Simulation summary

dinickel silicide (Ni2Si) in Pnma, orthorhombic, dissolved Ag, rich limits from the elemental reference phases or the onset of spontaneous vacancy formation, neglecting secondary compound phases / optB86b-vdW on r²SCAN geometries (remark: the same calculation in r2SCAN missed its lab check) / Q (V_Ni mechanism, equilibrium, Ni-rich, from the most stable site) 3.38 eV / equilibrium activation energy Q for diffusion via Ni vacancies in the Si-rich limit, measured from its lowest-energy site 1.36 eV
Ni2Al3 in P-3m1, trigonal, dissolved Cr, rich limits from the elemental reference phases or the onset of spontaneous vacancy formation, neglecting secondary compound phases / r²SCAN (remark: this method missed its lab check; this route is in doubt) / Q (V_Ni mechanism, equilibrium, Ni-rich, from the most stable site) 5.96 eV / equilibrium activation energy Q for diffusion via Al vacancies in the Ni-rich limit, measured from its lowest-energy site 2.86 eV / equilibrium activation energy Q for diffusion via Ni vacancies in the Al-rich limit, measured from its lowest-energy site 2.83 eV / Q (V_Al mechanism, equilibrium, Al-rich, from the most stable site) 5.06 eV